Relaxed structures from a DFT study of an adlayer of acac on Al-terminated NiAl(100)

They can include metastable forms and reference structures, such as a clean host or a free molecule. Learned potentials proposed many of the starting structures, and made any amorphous part.

A slab (Al72C30H42Ni54O12), relaxed in rev-vdW-DF2 with the first 72 atoms held:
210
Lattice="12.2214 0 0 0 12.2214 0 0 0 30" pbc="T T F"
Al 2.037 0 6
Al 6.111 0 6
Al 10.184 0 6
Al 0 2.037 6
Al 4.074 2.037 6
Al 8.148 2.037 6
Al 2.037 4.074 6
Al 6.111 4.074 6
Al 10.184 4.074 6
Al 0 6.111 6
Al 4.074 6.111 6
Al 8.148 6.111 6
Al 2.037 8.148 6
Al 6.111 8.148 6
Al 10.184 8.148 6
Al 0 10.184 6
Al 4.074 10.184 6
Al 8.148 10.184 6
Ni 0 0 7.44
Ni 4.074 0 7.44
Ni 8.148 0 7.44
Ni 2.037 2.037 7.44
Ni 6.111 2.037 7.44
Ni 10.184 2.037 7.44
Ni 0 4.074 7.44
Ni 4.074 4.074 7.44
Ni 8.148 4.074 7.44
Ni 2.037 6.111 7.44
Ni 6.111 6.111 7.44
Ni 10.184 6.111 7.44
Ni 0 8.148 7.44
Ni 4.074 8.148 7.44
Ni 8.148 8.148 7.44
Ni 2.037 10.184 7.44
Ni 6.111 10.184 7.44
Ni 10.184 10.184 7.44
Al 2.037 0 8.881
Al 6.111 0 8.881
Al 10.184 0 8.881
Al 0 2.037 8.881
Al 4.074 2.037 8.881
Al 8.148 2.037 8.881
Al 2.037 4.074 8.881
Al 6.111 4.074 8.881
Al 10.184 4.074 8.881
Al 0 6.111 8.881
Al 4.074 6.111 8.881
Al 8.148 6.111 8.881
Al 2.037 8.148 8.881
Al 6.111 8.148 8.881
Al 10.184 8.148 8.881
Al 0 10.184 8.881
Al 4.074 10.184 8.881
Al 8.148 10.184 8.881
Ni 0 0 10.321
Ni 4.074 0 10.321
Ni 8.148 0 10.321
Ni 2.037 2.037 10.321
Ni 6.111 2.037 10.321
Ni 10.184 2.037 10.321
Ni 0 4.074 10.321
Ni 4.074 4.074 10.321
Ni 8.148 4.074 10.321
Ni 2.037 6.111 10.321
Ni 6.111 6.111 10.321
Ni 10.184 6.111 10.321
Ni 0 8.148 10.321
Ni 4.074 8.148 10.321
Ni 8.148 8.148 10.321
Ni 2.037 10.184 10.321
Ni 6.111 10.184 10.321
Ni 10.184 10.184 10.321
Al 0.013 6.068 11.711
Al 4.086 6.068 11.711
Al 8.16 6.068 11.711
Al 2.049 8.179 11.72
Al 6.122 8.179 11.72
Al 10.196 8.179 11.72
Al 0.013 10.214 11.743
Al 4.087 10.214 11.743
Al 8.161 10.214 11.743
Al 2.03 0.007 11.79
Al 6.104 0.007 11.79
Al 10.177 0.007 11.79
Al 4.054 2.019 11.775
Al 8.128 2.019 11.775
Al 12.201 2.019 11.775
Al 2.022 4.062 11.764
Al 6.096 4.062 11.764
Al 10.17 4.062 11.764
Ni 0.018 8.108 12.982
Ni 4.092 8.108 12.982
Ni 8.166 8.108 12.982
Ni 2.062 6.198 13.149
Ni 6.136 6.198 13.148
Ni 10.21 6.198 13.149
Ni 4.051 0.013 13.32
Ni 8.125 0.013 13.32
Ni 12.198 0.013 13.32
Ni 1.987 2.02 13.32
Ni 6.061 2.021 13.32
Ni 10.135 2.021 13.32
Ni 4.03 4.035 13.258
Ni 8.104 4.035 13.258
Ni 12.177 4.035 13.258
Ni 2.077 10.161 13.252
Ni 6.15 10.161 13.252
Ni 10.224 10.161 13.253
Al 0.013 6.118 14.473
Al 4.087 6.118 14.473
Al 8.161 6.118 14.474
Al 0.071 10.118 14.534
Al 4.145 10.118 14.534
Al 8.219 10.118 14.534
Al 4.035 2.066 14.645
Al 8.108 2.066 14.645
Al 12.182 2.066 14.645
Al 1.993 4.178 14.597
Al 6.067 4.178 14.597
Al 10.141 4.178 14.597
Al 2.271 8.187 14.73
Al 6.345 8.187 14.73
Al 10.419 8.187 14.73
Al 2.024 12.171 14.729
Al 6.097 12.171 14.728
Al 10.171 12.171 14.729
O 3.821 8.885 15.869
O 7.895 8.885 15.868
O 11.969 8.885 15.869
C 0.929 8.046 16.264
C 5.003 8.046 16.264
C 9.076 8.046 16.264
O 3.643 1.781 16.352
O 7.72 1.786 16.353
O 11.789 1.78 16.351
O 1.91 4.66 16.421
O 5.984 4.661 16.421
O 10.057 4.66 16.421
C 0.391 6.581 16.408
C 4.465 6.581 16.408
C 8.539 6.581 16.408
O 1.714 11.86 16.509
O 5.79 11.861 16.509
O 9.861 11.86 16.509
C 1.301 5.61 17.056
C 5.375 5.61 17.056
C 9.449 5.61 17.056
H 3.591 6.68 17.082
H 7.665 6.68 17.082
H 11.739 6.68 17.082
H 1.763 9.662 17.38
H 5.836 9.663 17.38
H 9.909 9.663 17.38
C 3.319 1.962 17.597
C 7.394 1.965 17.598
C 11.465 1.962 17.596
C 1.427 8.638 17.562
C 5.501 8.638 17.562
C 9.575 8.638 17.562
C 1.689 0.056 17.748
C 5.765 0.057 17.748
C 9.836 0.056 17.749
H 3.637 4.041 17.803
H 7.712 4.043 17.806
H 11.784 4.041 17.803
H 2.299 8.093 17.945
H 6.373 8.093 17.945
H 10.447 8.094 17.945
H 0.963 3.03 18.162
H 5.037 3.03 18.163
H 9.111 3.031 18.169
H 0.009 11.007 18.222
H 4.085 11.009 18.221
H 8.157 11.007 18.223
C 2.413 1.133 18.255
C 6.488 1.135 18.255
C 10.56 1.133 18.256
C 3.949 3.104 18.293
C 8.023 3.106 18.296
C 12.097 3.104 18.292
H 0.636 8.643 18.337
H 4.71 8.643 18.337
H 8.784 8.642 18.337
C 1.568 5.674 18.54
C 5.641 5.675 18.54
C 9.716 5.675 18.54
H 2.567 6.107 18.723
H 6.64 6.108 18.723
H 10.713 6.112 18.723
C 0.852 11.496 18.727
C 4.928 11.497 18.726
C 9 11.496 18.727
H 1.587 4.678 18.998
H 5.66 4.679 18.998
H 9.739 4.679 18.998
H 0.837 6.31 19.053
H 4.91 6.31 19.053
H 8.983 6.308 19.053
H 1.458 10.712 19.209
H 5.533 10.712 19.208
H 9.606 10.711 19.21
H 2.255 1.35 19.313
H 10.402 1.35 19.313
H 6.329 1.351 19.313
H 3.695 3.142 19.361
H 7.766 3.144 19.364
H 11.843 3.142 19.361
H 0.473 12.156 19.517
H 4.548 12.157 19.517
H 8.62 12.155 19.518

A slab (Al72C35H49Ni54O14), relaxed in rev-vdW-DF2 with the first 72 atoms held:
224
Lattice="12.2214 0 0 0 12.2214 0 0 0 30" pbc="T T F"
Al 2.037 0 6
Al 6.111 0 6
Al 10.184 0 6
Al 0 2.037 6
Al 4.074 2.037 6
Al 8.148 2.037 6
Al 2.037 4.074 6
Al 6.111 4.074 6
Al 10.184 4.074 6
Al 0 6.111 6
Al 4.074 6.111 6
Al 8.148 6.111 6
Al 2.037 8.148 6
Al 6.111 8.148 6
Al 10.184 8.148 6
Al 0 10.184 6
Al 4.074 10.184 6
Al 8.148 10.184 6
Ni 0 0 7.44
Ni 4.074 0 7.44
Ni 8.148 0 7.44
Ni 2.037 2.037 7.44
Ni 6.111 2.037 7.44
Ni 10.184 2.037 7.44
Ni 0 4.074 7.44
Ni 4.074 4.074 7.44
Ni 8.148 4.074 7.44
Ni 2.037 6.111 7.44
Ni 6.111 6.111 7.44
Ni 10.184 6.111 7.44
Ni 0 8.148 7.44
Ni 4.074 8.148 7.44
Ni 8.148 8.148 7.44
Ni 2.037 10.184 7.44
Ni 6.111 10.184 7.44
Ni 10.184 10.184 7.44
Al 2.037 0 8.881
Al 6.111 0 8.881
Al 10.184 0 8.881
Al 0 2.037 8.881
Al 4.074 2.037 8.881
Al 8.148 2.037 8.881
Al 2.037 4.074 8.881
Al 6.111 4.074 8.881
Al 10.184 4.074 8.881
Al 0 6.111 8.881
Al 4.074 6.111 8.881
Al 8.148 6.111 8.881
Al 2.037 8.148 8.881
Al 6.111 8.148 8.881
Al 10.184 8.148 8.881
Al 0 10.184 8.881
Al 4.074 10.184 8.881
Al 8.148 10.184 8.881
Ni 0 0 10.321
Ni 4.074 0 10.321
Ni 8.148 0 10.321
Ni 2.037 2.037 10.321
Ni 6.111 2.037 10.321
Ni 10.184 2.037 10.321
Ni 0 4.074 10.321
Ni 4.074 4.074 10.321
Ni 8.148 4.074 10.321
Ni 2.037 6.111 10.321
Ni 6.111 6.111 10.321
Ni 10.184 6.111 10.321
Ni 0 8.148 10.321
Ni 4.074 8.148 10.321
Ni 8.148 8.148 10.321
Ni 2.037 10.184 10.321
Ni 6.111 10.184 10.321
Ni 10.184 10.184 10.321
Al 6.092 0.023 11.688
Al 0.013 2.027 11.706
Al 4.065 2.052 11.739
Al 8.126 2.097 11.722
Al 10.113 4.096 11.748
Al 12.218 6.145 11.728
Al 10.189 8.157 11.739
Al 8.185 10.17 11.703
Al 10.218 12.202 11.723
Al 2.065 4.082 11.764
Al 6.122 4.124 11.824
Al 4.079 6.085 11.807
Al 8.09 6.128 11.835
Al 2.086 8.12 11.792
Al 6.083 8.095 11.829
Al 4.08 10.131 11.753
Al 0.022 10.182 11.756
Al 2.03 12.192 11.751
Ni 8.163 0.032 13.005
Ni 12.21 4.125 12.953
Ni 6.185 10.226 13.003
Ni 10.166 1.958 13.123
Ni 0.052 8.163 13.093
Ni 2.06 2 13.212
Ni 6.068 2.065 13.159
Ni 10.132 6.166 13.196
Ni 8.17 8.199 13.216
Ni 10.186 10.225 13.214
Ni 4.047 12.183 13.168
Ni 4.021 4.089 13.299
Ni 2.095 10.14 13.277
Ni 0.01 12.182 13.252
Ni 2.05 6.054 13.358
Ni 4.058 7.981 13.361
Ni 6.019 6.097 13.462
Ni 8.045 4.367 13.598
Al 6.153 0.05 14.438
Al 12.166 1.997 14.392
Al 10.212 4.025 14.443
Al 8.162 2.072 14.465
Al 4.261 10.135 14.531
Al 8.13 10.295 14.526
Al 4.041 1.99 14.589
Al 12.169 6.168 14.559
Al 10.24 8.196 14.568
Al 12.191 10.204 14.62
Al 2.06 12.172 14.632
Al 10.095 0.013 14.7
Al 1.82 3.957 14.713
Al 5.987 3.968 14.752
Al 6.282 8.08 14.781
Al 1.987 8.157 14.774
Al 3.987 6.029 15.016
Al 8.177 5.859 15.511
O 0.379 3.103 15.776
O 5.425 9.355 15.802
O 8.075 1.352 16.099
C 11.365 3.866 16.102
O 11.153 8.148 16.128
O 5.634 11.999 16.096
O 2.713 4.615 16.22
O 7.429 7.475 16.211
C 11.846 5.3 16.379
C 12.042 9.248 16.444
C 7.902 11.095 16.394
O 2.28 12.063 16.414
C 8.802 0.144 16.468
O 4.013 2.019 16.46
H 6.657 2.397 16.462
C 1.321 8.815 16.64
O 9.64 6.037 16.662
O 4.621 6.536 16.733
C 5.977 3.269 16.766
H 1.835 9.783 16.758
H 10.373 2.152 16.883
H 11.95 12.134 16.859
H 0.546 5.331 16.954
H 8.422 10.351 17.021
C 6.459 11.254 16.966
H 0.302 1.563 17.086
O 7.499 5 17.105
C 5.741 9.857 17.117
C 10.63 3.158 17.224
C 10.802 5.913 17.151
C 4.81 2.581 17.289
H 3.759 10.651 17.291
H 9.672 3.659 17.415
C 0.317 0.56 17.524
C 2.689 4.447 17.532
C 7.457 8.008 17.496
H 10.492 10.36 17.471
C 1.719 0.112 17.583
C 6.853 4.054 17.633
H 3.932 8.922 17.678
C 11.435 9.853 17.704
H 1.887 2.493 17.761
C 4.388 9.912 17.799
C 9.31 0.347 17.916
C 1.517 8.058 17.913
C 6.663 9.005 17.871
H 10.354 0.629 17.983
H 0.718 3.779 18.049
C 4.436 6.145 17.971
O 1.429 6.835 17.985
H 6.813 0.736 18.214
H 11.168 3.072 18.187
C 1.761 3.492 18.188
H 9.447 7.85 18.181
H 12.104 10.553 18.212
C 3.53 5.171 18.348
C 6.452 11.934 18.338
H 8.739 1.15 18.402
H 11.2 9.051 18.426
H 12.078 0.61 18.51
C 8.449 7.54 18.501
H 9.189 11.658 18.518
C 11.014 6.064 18.643
H 8.443 6.457 18.642
H 3.531 12.085 18.57
C 2.474 0.043 18.727
C 4.563 2.398 18.75
H 5.439 11.962 18.751
H 3.547 2.064 18.942
H 11.966 5.613 18.932
H 6.775 9.329 18.905
H 4.444 10.147 18.87
H 6.26 6.597 19.042
H 11.043 7.109 18.973
H 5.222 1.612 19.138
C 7.229 3.755 19.063
C 5.181 6.763 19.121
H 1.963 9.866 19.113
H 7.101 11.427 19.064
H 8.289 4.011 19.2
H 10.186 5.573 19.174
H 5.032 7.846 19.174
C 1.744 8.799 19.227
H 7.07 2.706 19.335
H 4.779 3.307 19.313
H 1.965 3.457 19.265
H 3.418 4.994 19.414
H 8.235 8.03 19.461
H 6.651 4.379 19.764
H 2.554 8.303 19.782
H 0.83 8.688 19.835
C 2.169 0.216 20.135
H 4.824 6.317 20.059
H 0.078 11.807 20.31
H 0.33 1.343 20.428
C 0.76 0.362 20.69
O 3.116 0.227 20.941
H 0.821 0.291 21.782

A slab (Al72C35H49Ni54O14), relaxed in rev-vdW-DF2 with the first 72 atoms held:
224
Lattice="12.2214 0 0 0 12.2214 0 0 0 30" pbc="T T F"
Al 2.037 0 6
Al 6.111 0 6
Al 10.184 0 6
Al 0 2.037 6
Al 4.074 2.037 6
Al 8.148 2.037 6
Al 2.037 4.074 6
Al 6.111 4.074 6
Al 10.184 4.074 6
Al 0 6.111 6
Al 4.074 6.111 6
Al 8.148 6.111 6
Al 2.037 8.148 6
Al 6.111 8.148 6
Al 10.184 8.148 6
Al 0 10.184 6
Al 4.074 10.184 6
Al 8.148 10.184 6
Ni 0 0 7.44
Ni 4.074 0 7.44
Ni 8.148 0 7.44
Ni 2.037 2.037 7.44
Ni 6.111 2.037 7.44
Ni 10.184 2.037 7.44
Ni 0 4.074 7.44
Ni 4.074 4.074 7.44
Ni 8.148 4.074 7.44
Ni 2.037 6.111 7.44
Ni 6.111 6.111 7.44
Ni 10.184 6.111 7.44
Ni 0 8.148 7.44
Ni 4.074 8.148 7.44
Ni 8.148 8.148 7.44
Ni 2.037 10.184 7.44
Ni 6.111 10.184 7.44
Ni 10.184 10.184 7.44
Al 2.037 0 8.881
Al 6.111 0 8.881
Al 10.184 0 8.881
Al 0 2.037 8.881
Al 4.074 2.037 8.881
Al 8.148 2.037 8.881
Al 2.037 4.074 8.881
Al 6.111 4.074 8.881
Al 10.184 4.074 8.881
Al 0 6.111 8.881
Al 4.074 6.111 8.881
Al 8.148 6.111 8.881
Al 2.037 8.148 8.881
Al 6.111 8.148 8.881
Al 10.184 8.148 8.881
Al 0 10.184 8.881
Al 4.074 10.184 8.881
Al 8.148 10.184 8.881
Ni 0 0 10.321
Ni 4.074 0 10.321
Ni 8.148 0 10.321
Ni 2.037 2.037 10.321
Ni 6.111 2.037 10.321
Ni 10.184 2.037 10.321
Ni 0 4.074 10.321
Ni 4.074 4.074 10.321
Ni 8.148 4.074 10.321
Ni 2.037 6.111 10.321
Ni 6.111 6.111 10.321
Ni 10.184 6.111 10.321
Ni 0 8.148 10.321
Ni 4.074 8.148 10.321
Ni 8.148 8.148 10.321
Ni 2.037 10.184 10.321
Ni 6.111 10.184 10.321
Ni 10.184 10.184 10.321
Al 0.044 2.026 11.731
Al 8.117 2.058 11.714
Al 10.168 4.066 11.682
Al 0.026 6.143 11.695
Al 8.105 6.115 11.736
Al 10.19 8.183 11.707
Al 8.121 10.171 11.735
Al 6.066 12.209 11.747
Al 10.213 12.211 11.722
Al 4.067 2.029 11.795
Al 2.085 4.067 11.774
Al 6.074 4.083 11.76
Al 4.078 6.094 11.831
Al 2.092 8.144 11.81
Al 6.069 8.132 11.787
Al 0.025 10.203 11.756
Al 4.062 10.161 11.81
Al 2.058 12.215 11.806
Ni 0.012 4.139 12.946
Ni 8.153 0.021 13.045
Ni 10.175 1.979 13.103
Ni 10.167 6.141 13.058
Ni 0.03 8.149 13.072
Ni 6.068 1.988 13.241
Ni 8.14 4.097 13.211
Ni 8.183 8.133 13.195
Ni 6.1 10.163 13.229
Ni 10.129 10.248 13.179
Ni 0.042 0.014 13.281
Ni 2.122 2.025 13.348
Ni 2.022 6.075 13.332
Ni 6.142 6.157 13.329
Ni 2.073 10.169 13.345
Ni 3.991 4.077 13.356
Ni 4.019 12.214 13.401
Ni 4.022 7.984 13.473
Al 10.204 4.007 14.363
Al 8.135 2.017 14.499
Al 12.191 2.067 14.459
Al 6.129 4.072 14.473
Al 12.089 6.162 14.513
Al 10.22 8.225 14.503
Al 12.18 10.185 14.528
Al 6.114 12.189 14.546
Al 8.305 6.075 14.627
Al 6.194 8.161 14.645
Al 8.136 10.289 14.581
Al 10.164 0.045 14.657
Al 4.101 10.072 14.703
Al 4.134 2.092 14.821
Al 1.799 4.055 14.761
Al 1.87 8.106 14.835
Al 2.019 12.219 14.793
Al 4.022 5.987 14.935
O 0.349 3.286 15.796
C 11.242 3.943 16.084
O 8.296 1.45 16.163
O 2.679 4.872 16.234
O 7.069 8.348 16.239
O 10.837 8.285 16.179
C 11.44 5.448 16.326
C 11.872 9.283 16.34
O 9.06 6.015 16.371
C 8.163 11.154 16.447
O 6.012 12.113 16.387
C 9.057 0.304 16.474
O 4.979 6.251 16.531
O 4.292 9.561 16.462
O 1.706 0.222 16.56
O 4.193 2.219 16.644
C 1.035 8.679 16.695
H 6.658 3.171 16.764
H 10.577 10.896 16.802
H 10.658 2.119 16.904
H 1.642 9.583 16.902
H 0.02 5.633 17.047
C 10.201 5.923 16.953
H 8.732 10.498 17.107
C 6.949 11.607 17.1
C 10.649 3.167 17.209
C 11.355 10.319 17.303
H 9.6 3.439 17.388
C 7.057 8.741 17.478
C 2.693 4.756 17.55
H 9.182 8.469 17.6
H 12.148 11.017 17.578
C 4.904 2.452 17.733
C 6.187 2.948 17.728
C 4.622 9.226 17.663
H 1.62 2.955 17.755
C 4.863 5.888 17.772
H 3.684 11.438 17.822
C 1.814 0.147 17.87
C 9.593 0.461 17.921
H 10.664 0.626 17.948
H 0.146 1.456 17.94
C 0.947 7.936 18.003
H 0.675 4.387 18.131
H 6.963 5.991 18.134
O 1.103 6.723 18.13
C 5.933 9.172 18.148
H 11.189 3.258 18.169
C 1.665 3.938 18.231
H 10.909 9.903 18.223
C 3.72 5.295 18.298
H 3.248 7.769 18.272
C 8.314 8.561 18.264
H 9.113 1.324 18.401
C 10.224 6.101 18.443
C 2.873 11.746 18.483
H 9.412 11.794 18.538
C 0.724 0.845 18.636
C 3.579 8.764 18.606
H 2.724 9.439 18.602
C 6.817 11.856 18.562
H 7.105 0.689 18.695
O 8.107 3.876 18.654
C 6.021 6.103 18.684
H 10.491 7.136 18.685
C 7.059 3.231 18.845
H 3.144 2.028 18.857
H 10.996 5.461 18.887
H 9.25 5.847 18.871
H 8.231 7.644 18.861
H 5.782 11.737 18.904
C 4.202 2.188 19.034
H 8.459 9.387 18.977
H 0.047 0.134 19.129
H 5.972 7.111 19.116
H 6.025 9.272 19.23
H 0.777 9.765 19.247
H 7.477 11.238 19.177
H 1.895 3.848 19.299
C 0.603 8.685 19.293
H 1.125 1.495 19.423
H 3.695 5.125 19.373
H 4.604 1.286 19.513
H 5.994 5.388 19.512
H 11.76 8.523 19.527
H 3.967 8.678 19.626
H 4.331 3.021 19.733
C 3.141 11.564 19.892
H 1.185 8.239 20.111
C 6.812 2.793 20.287
O 4.254 11.129 20.252
H 6.378 1.793 20.401
H 7.781 2.838 20.8
H 6.134 3.499 20.794
H 1.119 11.517 20.767
C 2.136 11.862 20.992
H 2.082 0.726 21.179
H 2.497 11.379 21.908

A slab (Al72C35H49Ni54O14), relaxed in rev-vdW-DF2 with the first 72 atoms held:
224
Lattice="12.2214 0 0 0 12.2214 0 0 0 30" pbc="T T F"
Al 2.037 0 6
Al 6.111 0 6
Al 10.184 0 6
Al 0 2.037 6
Al 4.074 2.037 6
Al 8.148 2.037 6
Al 2.037 4.074 6
Al 6.111 4.074 6
Al 10.184 4.074 6
Al 0 6.111 6
Al 4.074 6.111 6
Al 8.148 6.111 6
Al 2.037 8.148 6
Al 6.111 8.148 6
Al 10.184 8.148 6
Al 0 10.184 6
Al 4.074 10.184 6
Al 8.148 10.184 6
Ni 0 0 7.44
Ni 4.074 0 7.44
Ni 8.148 0 7.44
Ni 2.037 2.037 7.44
Ni 6.111 2.037 7.44
Ni 10.184 2.037 7.44
Ni 0 4.074 7.44
Ni 4.074 4.074 7.44
Ni 8.148 4.074 7.44
Ni 2.037 6.111 7.44
Ni 6.111 6.111 7.44
Ni 10.184 6.111 7.44
Ni 0 8.148 7.44
Ni 4.074 8.148 7.44
Ni 8.148 8.148 7.44
Ni 2.037 10.184 7.44
Ni 6.111 10.184 7.44
Ni 10.184 10.184 7.44
Al 2.037 0 8.881
Al 6.111 0 8.881
Al 10.184 0 8.881
Al 0 2.037 8.881
Al 4.074 2.037 8.881
Al 8.148 2.037 8.881
Al 2.037 4.074 8.881
Al 6.111 4.074 8.881
Al 10.184 4.074 8.881
Al 0 6.111 8.881
Al 4.074 6.111 8.881
Al 8.148 6.111 8.881
Al 2.037 8.148 8.881
Al 6.111 8.148 8.881
Al 10.184 8.148 8.881
Al 0 10.184 8.881
Al 4.074 10.184 8.881
Al 8.148 10.184 8.881
Ni 0 0 10.321
Ni 4.074 0 10.321
Ni 8.148 0 10.321
Ni 2.037 2.037 10.321
Ni 6.111 2.037 10.321
Ni 10.184 2.037 10.321
Ni 0 4.074 10.321
Ni 4.074 4.074 10.321
Ni 8.148 4.074 10.321
Ni 2.037 6.111 10.321
Ni 6.111 6.111 10.321
Ni 10.184 6.111 10.321
Ni 0 8.148 10.321
Ni 4.074 8.148 10.321
Ni 8.148 8.148 10.321
Ni 2.037 10.184 10.321
Ni 6.111 10.184 10.321
Ni 10.184 10.184 10.321
Al 4.089 2.008 11.711
Al 2.043 4.079 11.722
Al 6.122 4.062 11.738
Al 4.08 6.1 11.713
Al 8.143 6.124 11.72
Al 12.212 6.103 11.736
Al 1.985 8.13 11.719
Al 8.158 10.262 11.747
Al 6.128 0.017 11.797
Al 10.171 0.01 11.807
Al 8.159 2.033 11.771
Al 12.166 2.02 11.754
Al 10.219 4.071 11.777
Al 6.08 8.167 11.754
Al 10.194 8.161 11.755
Al 0 10.188 11.755
Al 4.088 10.176 11.762
Al 2.061 12.192 11.77
Ni 1.977 2.055 12.986
Ni 8.124 8.248 13.041
Ni 4.058 4.083 13.125
Ni 2.1 6.059 13.126
Ni 3.975 8.105 13.057
Ni 8.19 4.068 13.212
Ni 6.071 6.145 13.175
Ni 10.133 6.14 13.231
Ni 2.073 10.114 13.227
Ni 6.139 10.203 13.223
Ni 10.129 2.037 13.333
Ni 6.165 2.061 13.289
Ni 0.187 4.037 13.328
Ni 12.154 8.214 13.277
Ni 10.217 10.201 13.301
Ni 0.009 12.151 13.269
Ni 8.122 0.113 13.421
Ni 4.17 12.04 13.366
Al 4.037 1.998 14.344
Al 0.002 6.151 14.407
Al 0.025 1.947 14.545
Al 8.111 6.083 14.469
Al 2.013 8.048 14.52
Al 6.054 4.139 14.551
Al 10.322 4.11 14.614
Al 8.167 10.23 14.559
Al 2.098 12.183 14.559
Al 4.166 6.124 14.69
Al 6.369 8.071 14.71
Al 10.042 8.168 14.664
Al 0.047 10.155 14.683
Al 10.194 12.17 14.748
Al 8.128 2.19 14.758
Al 4.08 10.005 14.807
Al 6.098 12.173 14.85
Al 1.972 3.937 15.066
O 2.962 2.422 15.74
O 5.077 8.749 15.817
H 5.823 2.147 15.922
O 7.667 7.159 15.899
H 10.258 1.971 15.996
O 2.839 5.384 15.985
C 2.213 1.224 16.196
O 5.366 4.389 16.277
C 4.448 7.485 16.292
O 2.966 10.412 16.317
O 7.693 10.399 16.266
C 0.749 1.609 16.435
O 7.95 3.084 16.379
O 10.692 4.137 16.412
C 2.98 7.619 16.542
C 8.99 7.762 16.471
O 0.113 9.812 16.459
H 9.587 5.689 16.624
C 2.294 6.418 16.634
O 10.262 11.965 16.615
O 5.89 12.212 16.784
H 0.287 0.706 16.852
O 1.241 3.817 16.879
C 5.473 2.225 16.956
C 10.385 1.988 17.085
H 0.263 5.759 17.11
C 9.724 6.632 17.145
C 5.111 3.531 17.236
H 10.804 6.828 17.153
H 2.582 8.351 17.242
H 3.683 0.104 17.267
C 0.854 2.715 17.38
C 10.621 3.317 17.444
C 8.023 9.875 17.44
C 10.398 0.691 17.538
C 2.852 0.769 17.471
H 7.486 5.339 17.532
H 5.751 6.183 17.466
C 1.101 6.329 17.523
C 8.646 8.693 17.546
C 5.578 0.997 17.568
C 5.182 7.105 17.584
C 2.875 10.233 17.598
C 7.845 3.256 17.691
C 0.386 9.847 17.726
H 0.791 7.351 17.768
H 5.898 7.894 17.849
H 4.984 10.44 17.889
H 8.028 1.165 18.027
H 3.227 1.623 18.037
H 2.125 0.233 18.091
H 3.337 4.287 18.097
C 7.576 4.503 18.223
H 9.398 6.482 18.187
H 10.555 9.822 18.299
C 1.643 10.108 18.267
C 4.351 4.009 18.427
H 4.482 6.97 18.427
C 4.108 10.065 18.426
H 1.392 5.824 18.463
C 7.999 2.092 18.605
H 11.41 8.329 18.638
H 8.87 8.364 18.563
H 4.266 9.002 18.649
H 7.841 11.676 18.593
C 11.512 9.426 18.654
C 7.652 10.605 18.692
C 10.669 3.967 18.791
H 11.471 4.715 18.827
C 10.643 0.249 18.945
C 0.975 2.591 18.877
H 4.817 4.895 18.868
H 6.59 10.468 18.928
C 5.361 0.763 19.042
H 9.729 4.505 18.957
H 11.643 12.014 19.028
H 2.011 2.319 19.118
H 4.417 0.241 19.22
H 8.908 2.188 19.207
H 4.271 3.238 19.198
H 7.301 6.947 19.226
H 0.335 1.812 19.297
H 9.915 11.712 19.255
H 7.209 2.107 19.353
H 0.789 3.549 19.371
H 1.711 10.03 19.355
H 3.99 10.565 19.397
H 6.156 0.157 19.479
H 8.227 10.207 19.54
H 10.586 1.089 19.647
H 5.324 1.713 19.584
H 10.797 3.254 19.61
C 7.421 4.78 19.639
H 11.709 9.73 19.69
C 7.209 6.232 20.05
O 7.453 3.928 20.548
H 6.211 6.334 20.506
H 7.939 6.476 20.837
